DFT results

| crystal | symmetry | method | quadrupole coupling size (In) [MHz] | highest NQR line (In) [MHz] |
|---|---|---|---|---|
| intermetallic Mg₂Ir₂In | P4/mbm, tetragonal | DFT (r2SCAN) | 581 | 96.9 |